compound, symmetry, method, remark, magnetization M [μ_B/atom]
Zr₃V₂CrAs₃, #139, DFT (PBEsol), -, 0.00
Na₂Ba₂Ag₂Pb₃Bi₂Te₇, #156, r²SCANh, -, 0.00
Ta₂WMn₅Al, #74, r2SCAN meta-GGA, -, 0.00
TiGe3, P21/m, r2SCAN meta-GGA, -, 0.00
MnO(OH), Cc, r²SCAN+U, -, 0.00
TeO₂, #60, r2SCAN meta-GGA, -, 0.00
Sc3Hf4N8, C2/m, r2SCAN meta-GGA, -, 0.00
Cu₂SnPS₄F, #36, r²SCAN+rVV10, -, 0.00
Sr3MnAsF5, P4/nmm, r²SCAN+U, -, 0.00
NbV₇Te₈, #12, r²SCAN+rVV10, -, 0.00
Ir2WO7, Pmmm, r²SCAN+rVV10, -, 0.00
FeScRuO₅, #26, r²SCAN+U, the magnetic order is undecided, 0.00
Zn₃InSi, #107, r2SCAN meta-GGA, -, 0.00
ZnGeSb₂, #160, r²SCAN+rVV10, -, 0.00
Th4Pt3AuCdBi, Pm, r2SCAN meta-GGA, -, 0.00
Cu2Fe2TeSe3, C2, r2SCAN meta-GGA, -, 0.00
Cu₇O₃, #64, r2SCAN meta-GGA, -, 0.00
Ba₂La₂NiAs₄, #194, r2SCAN meta-GGA, the magnetic order is undecided, 0.09
Ag₂Cu₂O₂(SeO₃), #2, r²SCAN+rVV10, -, 0.00
HgCdSi₂P₄, #82, HSE06 hybrid DFT, -, 0.00
Ca₂MnAlSi₂, #164, r2SCAN meta-GGA, -, 0.00
Li₅GaS₄, #11, r²SCANh, -, 0.00
Bi₂SnS₅, #31, r²SCAN+rVV10, -, 0.00
Ni₂NbO₅, #13, r²SCAN+U, -, 0.00
HfTaCr4, F-43m, r2SCAN meta-GGA, -, 0.00
NiCo2SnO6, C2/m, r²SCAN+U+rVV10, the magnetic order is undecided, 0.40
Na₂Mg₃Pb₂, #72, r2SCAN meta-GGA, -, 0.00
NiVF₄, #53, r²SCAN+U, the magnetic order is undecided, 0.17
ScGaN₂, #156, r2SCAN meta-GGA, -, 0.00
V8Mn12C5, Pmmm, r2SCAN meta-GGA, the magnetic order is undecided, 0.29
NiScAlS₄, #62, r²SCAN+rVV10, -, 0.00
CdFe₄V₂O₁₂, #194, r²SCAN+U, -, 0.00